DFT results

crystal & system & theory & remark & log₁₀(r(TiN(100))/r(Si$_3$N$_4$)), T = 150 °C & log₁₀(r(TiN(100))/r(Si$_3$N$_4$)), T = 250 °C & log₁₀(r(TiN(100))/r(Si$_3$N$_4$)), T = 350 °C \\
\hline
bare TiN(100) versus amorphous Si3N4 with 4.3 NH2 and 4.3 NH per nm² & initial uptake of (ethylcyclopentadienyl)(pyrrolyl)ruthenium with no inhibitor, precursor at 10 Pa & transition-state theory on r2SCAN+rVV10 (no better than guessing on published processes) & this method missed its lab check on sticking probabilities; first steps on ideal surfaces, not a film's selectivity; one patch of a glass that a learned potential made; the slab has a lower form; this approach missed its lab check on selectivity; uptake on Si3N4 may be too high; uptake on TiN(100) may be too high & 9.8 & 8.8 & 8.0 \\